Simulation summary

* alpha-SnO in P4/nmm, #129: HSE density of states within about 0.4 eV of the Fermi level 0.021 states/eV per atom
* Sc9Ga3O2 in P-3m1: GGA-PBEsol density of states within about 0.4 eV of the Fermi level 0.828 states/eV per atom
* tetragonal ordered Ta0.5Nb0.5Al in P4/mmm, #123: TM density of states within about 0.4 eV of the Fermi level 0.483 states/eV per atom
* Sc2Rh4Pt2B in I4/mmm, neutral Rh-on-Pt antisite, 36-atom cell: r2SCAN+SOC density of states within about 0.4 eV of the Fermi level 0.635 states/eV per atom
* cubic Fe12PtPd3 intermetallic in Im-3m, #229: r²SCAN density of states within about 0.4 eV of the Fermi level 0.876 states/eV per atom, spin polarisation near the Fermi level -73.13 %, largest spin moment on one atom 3.083 μB
* cubic BaPtGa intermetallic in P213, #198, neutral gallium vacancy (VGa), 24 atoms/cell: BEEF-vdW density of states within about 0.4 eV of the Fermi level 0.576 states/eV per atom
* γ2-Al8Mn5, manganese-site tantalum (TaMn) (next to 7 Al and 5 Mn), 1 of 10 replaced: HSE density of states within about 0.4 eV of the Fermi level 0.359 states/eV per atom, spin polarisation near the Fermi level -13.52 %, net spin moment of the cell 29.37 μB, largest spin moment on one atom 3.800 μB
* filled skutterudite Ru4BaSb12: HSE12 density of states within about 0.4 eV of the Fermi level 0.443 states/eV per atom
* hexagonal Ta2N in P-31m, #162, nitrogen-site arsenic (AsN) (site 2 of 2), 1 of 9 replaced: HSE density of states within about 0.4 eV of the Fermi level 0.302 states/eV per atom
* Sc3SiC in Pm-3m: HSE density of states within about 0.4 eV of the Fermi level 0.376 states/eV per atom
* tetragonal In3SbSe2 in I4/mmm, #139: LDA (remark: doubtful) density of states within about 0.4 eV of the Fermi level 0.301 states/eV per atom
* LaRhGa5 in P4/mmm: HSE density of states within about 0.4 eV of the Fermi level 0.269 states/eV per atom
* Hf4Se7Te in P3m1, Sb substituting for Se (site 6 of 7), 1 in 21: HSE06+D3(BJ) density of states within about 0.4 eV of the Fermi level 0.148 states/eV per atom
* orthorhombic Mo4NiCuAl10 intermetallic in Pmmm, #47: optPBE-vdW density of states within about 0.4 eV of the Fermi level 0.461 states/eV per atom
* Zr4NiGa in I422, Zn substituting for Ni, 1 in 4: v2-sregTM density of states within about 0.4 eV of the Fermi level 1.101 states/eV per atom
* Ti9VSi6 in P312, neutral O interstitial, 32-atom cell: GGA-PBEsol density of states within about 0.4 eV of the Fermi level 0.643 states/eV per atom
* monoclinic Mo3WP6As2 in Cm, #8: r²SCAN density of states within about 0.4 eV of the Fermi level 0.178 states/eV per atom
* orthorhombic TaIr2 intermetallic in Pnma, #62, tantalum-site niobium (NbTa), 1 of 8 replaced: OFR2 density of states within about 0.4 eV of the Fermi level 0.561 states/eV per atom
* triclinic W3AgRh8 intermetallic in P-1, #2, mid pair: vdW-DF3-opt1 density of states within about 0.4 eV of the Fermi level 0.721 states/eV per atom
* PdNiAgIn2 in P3m1, Zn substituting for Pd (next to 6 Ag, 2 In and 3 Ni), 1 in 6: GGA-PBEsol density of states within about 0.4 eV of the Fermi level 0.478 states/eV per atom
* tetragonal Nb4Pd5 intermetallic in I4/mmm, #139, neutral antisite palladium on the niobium sublattice (PdNb), 27 atoms/cell: GGA-PBEsol density of states within about 0.4 eV of the Fermi level 0.828 states/eV per atom
* HfTi5N4 in P-1, O substituting for N (next to 1 Hf and 5 Ti), 1 in 12: GGA-PBEsol density of states within about 0.4 eV of the Fermi level 0.552 states/eV per atom
* orthorhombic MgLa2Cu4Si3 (magnesium lanthanum copper silicide) in C222, #21, silicon-site zinc (ZnSi) (5-fold site), 1 of 9 replaced: HSE density of states within about 0.4 eV of the Fermi level 0.372 states/eV per atom
* triclinic MoW4Ge5Si5 in P1, #1, germanium-site bismuth (BiGe) (next to 2 Ge, 3 Si and 5 W), 1 of 10 replaced: GGA-PBEsol density of states within about 0.4 eV of the Fermi level 0.210 states/eV per atom